r2SCAN run on interface between AuCr and amorphous alumina (remark: a learned potential made the glass; this method failed a lab check: effective work function on HfO₂) finished: metal gate effective work function = 4.56 eV
r2SCAN+rVV10 run on Im-3m Na(110) on I4/mmm HfH2(101) finished: work of separation W_sep = 0.803 J m-2, shortest distance across the interface = 2.39 Å, junction contact potential = -0.886 eV
r2SCAN+rVV10 with HSE06 band edges run on orthorhombic LaRh(010)/hexagonal molybdenum ditelluride (0001) (remark: this method failed a lab check: a barrier's change between two metals on one substrate) finished: n-SBH = 0.379 eV, p-SBH = 0.829 eV
r2SCAN+rVV10 with HSE06 band edges run on cubic scandium oxide (110) on cubic osmium monosilicide (110) finished: ΔEv (Sc2O3 relative to OsSi) = -4.15 eV, ΔEc (Sc2O3 relative to OsSi) = 0.745 eV